First-principles data

TaGe (P213), (001) surface, 10.2 Å film; HSE12; WF: 4.19 eV
YGe2TaO8 (I-4m2), neutral Ge vacancy (site 2 of 2), 36-atom cell, from the pure elements; PBEsol; E_f: 10.78 eV
BaAu2Sn (No. 166); MACE-MPA-0 (machine-learned potential); heat of formation: -0.57 eV per atom
Hf2TiSe2Te4 (No. 12), sheet, number of layers: 1; r²SCAN+D3(BJ); WF: 5.01 eV